Calculated properties

Ti4Rh3Au5 (C2/m) by rev-vdW-DF2 (remark: doubtful: it includes the strain energy of another functional's geometry) -> enthalpy of mixing ΔH_mix from the Cmmm end members TiRh2 and TiAu2 -8.991 meV/atom